Simulation summary

Task: estimate the DFT-PBEsol result for the (112̄0) surface plane of hexagonal CoAl (P6̄m2, No. 187) (6.8-Å-thick slab).
Answer: calculated band gap 0.00 eV
Measurements on bulk CoAl (Pm-3m) find a band gap of 0 eV (metallic, no gap).